DFT results

(101̄0) ZrTiSn surface in P6̄2m, 6.4 Å film by DFT-LDA -> vacuum work function 3.6 eV